compound  system  theory  remark  0 K bond dissociation energy [eV]
gas-phase dissociation SnH3Et → SnH3 + C2H5  -  B2GP-PLYP-D3(BJ)//ωB97X-D3(BJ)  not checked against measurements  2.72
reaction SiF(NH2)3(g) → Si(NH2)3(g) + F(g)  -  ωB97M-V//ωB97X-D3(BJ)  not checked against measurements  7.09
gas-phase dissociation InMe2(OSiMe3) → InMe(OSiMe3) + CH3  -  PBE0-D3(BJ)//ωB97X-D3(BJ)  not checked against measurements  2.54
gas-phase dissociation TiF4(NCMe) → TiF4 + MeCN  NCMe: acetonitrile  ωB97M-V//ωB97X-D3(BJ)  not checked against measurements  0.52
gas-phase dissociation GaCl2(OSiMe3) → GaCl2 + OSiMe3  -  r2SCAN-D4//ωB97X-D3(BJ)  not checked against measurements  4.21
the gas-phase dissociation BH(AsH3) → B(AsH3) + H  -  CCSD(T)//ωB97X-D3(BJ)  not checked against measurements; a ground state's spin is unsure; a species has a lower, rearranged form; the neutral has a lower form  3.50
splitting of LiF(g) into atomic lithium and atomic fluorine  -  CCSD(T)//ωB97X-D3(BJ)  not checked against measurements  5.90
the gas-phase dissociation ClF3 → ClF2 + F  -  PBE0-D3(BJ)//ωB97X-D3(BJ)  not checked against measurements  1.89